r²SCAN run on orthorhombic TaTi5 (Amm2, No. 38) finished: lattice constant a = 4.683 Å, lattice constant b = 3.006 Å, lattice constant c = 14.89 Å, density = 6.656 g/cm³, mean distance to the nearest neighbour = 2.861 Å